Computed values

Formula & Symmetry & System & Functional & Vacuum work function [eV] \\
\hline
rhodium vanadium telluride (RhVTe2) & P21/m & (1 0 1)-oriented surface & r²SCAN+rVV10 & 4.6 \\
Mn-Pb compound Mn3Pb & Cmcm & (0 1 0)-oriented surface & r²SCAN & 4.2 \\
L10 PdFe(2 0 1) surface & P4/mmm & - & r²SCAN & 4.4 \\
Zn2Ru4Mn2Mo2TiSb(1 0 0) surface & I4/mmm & - & r²SCAN & 4.5 \\
Mo-Mn compound Mo3Mn & P4/mmm & (1 1 0)-oriented surface & r²SCAN & 4.6 \\
Li-Cd-Bi compound LiCdBi & Pnma & (1 0 0)-oriented surface & r²SCAN+D4 & 3.8 \\
Tm-Fe-Pd compound TmFePd6 & Fm-3m & (1 1 0)-oriented surface & r²SCAN & 4.2 \\
nickel boride (Ni2B) & I4/mcm & (3 3 2)-oriented surface, no spin & r²SCAN & 5.1 \\
Fe-Co-Rh-Pt compound Fe6CoRhPt & P-3m1 & (01-16)-oriented surface & r²SCAN & 4.8 \\
Na-In compound NaIn3 & C2/m & (0 0 1)-oriented surface & r²SCAN & 4.1 \\
tantalum niobium iron phosphide (TaNb4Fe4P4) & I4/m & (3 1 0)-oriented surface & r²SCAN & 4.2 \\
TiVGa & P63/mmc & (11-20) surface & GGA-PBEsol & 4.7 \\
hafnium oxide (Hf3O) & R-3c & (11-26)-oriented surface & GGA-PBEsol & 3.5 \\
zirconium beryllium carbide (ZrBe2C2) & P-3m1 & (01-11)-oriented surface & r²SCAN+rVV10 & 3.8 \\
WCo3 & P-6m2 & (11-21) surface & r²SCAN & 4.1 \\
Mn-Fe-Pd compound MnFe2Pd & Immm & (0 1 3)-oriented surface & r²SCAN & 3.8 \\
zirconium iron silicide (ZrFe4Si2) & Pnnm & (1 3 0)-oriented surface & r²SCAN & 4.4 \\
FeSi & C2/m & (31-2) surface & r²SCAN & 4.7 \\
ZrTiVMn3 & P-3m1 & (0001) surface & r²SCAN & 3.3 \\
Li-Ag-Bi compound Li2AgBi & Pnma & (2 0 1)-oriented surface & r²SCAN+D4 & 2.8 \\
Mg-Au compound MgAu & P42/mmc & (1 1 2)-oriented surface & r²SCAN & 4.2 \\
copper sulfide (CuS2) & C2/m & (1 0 0)-oriented surface & r²SCAN+rVV10 & 5.3 \\
zirconium titanium chromium germanide (ZrTiCr2Ge2) & I4mm & (1 1 0)-oriented surface & r²SCAN & 4.0 \\
TiH & Fm-3m & (110) surface & r²SCAN & 3.2 \\
actinium cobalt nitride (Ac2CoN2) & I4/mmm & (1 0 1)-oriented surface & GGA-PBEsol & 2.4 \\
Sc-Pt-Zn compound ScPtZn2 & Pmmn & (0 2 1)-oriented surface & r²SCAN & 4.2 \\
Au-Ga-Al compound Au3Ga4Al2 & P-3m1 & (10-11)-oriented surface & r²SCAN & 4.4 \\
Co2Be & Pnma & (011) surface & r²SCAN & 4.8 \\
B14Se5 & P21/m & (001) surface & r²SCAN+rVV10 & 5.8 \\
B2 RuV(1 1 0) surface & - & - & r²SCAN & 4.8 \\
FeNi5Ge2 & I41/amd & (103) surface & r²SCAN & 4.8 \\
titanium vanadium palladium silicide (TiVPd2Si2) & P21/m & (1 1 -2)-oriented surface & r²SCAN & 4.6 \\